Calculated properties

* amorphous InGaZnO<sub>4</sub> with a low mass density of 4.75 g cm⁻³, O atom (bonded to 1 In and 3 Zn; 3.28 Å from the defect) at an O vacancy holding one H (charge -1; as H on metal; the missing O was bonded to 3 In; nearest metals In at 1.6 Å, In at 1.9 Å, In at 2.1 Å, Zn at 3.0 Å and Zn at 3.3 Å): DFT-r2SCAN (remark: not checked against measurements; a learned potential made the glass; it may ionize in a larger cell; metals trap two of the electrons, and in HSE06 such forms are almost never as stable as charge +1; without the cell's charged background, about 0.2 eV higher per unit of positive charge; with the core hole its sign may differ) initial-state O 1s binding energy relative to the average for oxygen in the defect-free film 0.19 eV, initial-state O 1s core-level shift (CLS) from the same atom's binding energy in the pristine structure -0.21 eV